Computed values

Task: estimate the PBEsol result for orthorhombic LaPdFeGe2 [F222, orthorhombic] ((001) biaxial strain, ε = -1.6%).
Answer: longest center-to-vertex distance in the Ge coordination polyhedron 2.613 Å and out-of-plane strain normal to (001) 1.798 %

Q: What does r2SCAN give for orthorhombic TiPtSiGe [Pmn2_1, orthorhombic] (ε_[100] = +1%, uniaxial)?
A: The longest center-to-vertex distance in the Ge coordination polyhedron is 2.695 Å and the mean lateral strain ε_lat is -0.332 %.

Task: estimate the PBE result for monoclinic ordered Ge2.5Si0.5N4 [Pm, monoclinic] (P = 5 GPa).
Answer: longest center-to-vertex distance in the Ge coordination polyhedron 1.881 Å and ΔV/V -2.511 %

Q: What does r2SCAN give for orthorhombic ordered Si0.375Ge0.625 [Pmm2, orthorhombic] ((100) biaxial strain, ε = +0.75%)?
A: The longest center-to-vertex distance in the Ge coordination polyhedron is 2.459 Å and the out-of-plane strain normal to (100) is -0.304 %.